Compound; Space group; Case; Method; Result
ZrMgCu₂O₄; #12; (111) surface plane; DFT-r2SCAN; E_vac − E_VBM 4.85 eV
WSn₃O₆; #11; (011) surface plane; DFT-r2SCAN; surface energy σ 0.29 J/m²
Sn₃Mn₈Ca₄K₄Sb₅; #99; double counting: fixed, bands: r2scan, kelvin: 600; r2SCAN+DMFT at 600 K with a fixed double counting; "change in resistivity ρ on lowering the assumed scattering rate from Γ to Γ/10 8 %; DMFT-calculated S²/ρ in the PM phase at 600 K 0.7 μW/(cm K²); electronic thermal conductivity κe in the paramagnetic state at 600 K from DMFT 1.1 W m⁻¹ K⁻¹"
TaInS₂; #187; -; DFT-r2SCAN; r2SCAN resistivity of a square wire of width 8 nm at 300 K 55.3 uOhm cm